Crystal	Space group	Method	Result
CCoEr	P4₂/mmc	DFT (r2SCAN)	EFG Vzz (Co) -12.0 ×10²¹ V/m²; electric field gradient asymmetry η at the cobalt nucleus 0.09; Co NQCC (absolute value) 122 MHz; highest ν_NQR(Co) 26.2 MHz; EFG Vzz (C) -2.65 ×10²¹ V/m²; electric field gradient asymmetry η at the carbon nucleus 0.05
NbO₆Sr₂V	C2/m	r²SCAN+U	Bader partial charge averaged over Sr sites 1.63 e; Bader partial charge averaged over Nb sites 2.80 e; Bader partial charge averaged over V sites 1.99 e; Bader partial charge averaged over O sites -1.34 e
BaAu3In2	Cmcm	DFT (r2SCAN)	unscreened plasma frequency 3.96 eV; √⟨v_F²⟩ 5.56 ×10⁵ m/s; figure of merit ρ0λ 19.8 ×10⁻¹⁶ Ω m²; minimum plasma energy ħω_p 3.26 eV; Drude plasma energy (maximum over directions) 4.42 eV; product of resistivity and electron mean free path along the most favourable axis 16.6 ×10⁻¹⁶ Ω m²
Cu₄S₃Se	Pmn2₁	DFT (r2SCAN)	average Bader volume of Cu 13.0 Å³; average Bader volume of Se 25.2 Å³; average Bader volume of S 22.1 Å³